First-principles data

[HSE03] B1 Ni2 (I4/mcm), +1% biaxial strain in the (001) plane: density of states within about 0.2 eV of the Fermi level = 0.429 states/eV per atom, energy relative to the unstrained cell = 2.650 meV/atom, mean in-plane stress, positive in tension = 4.557 GPa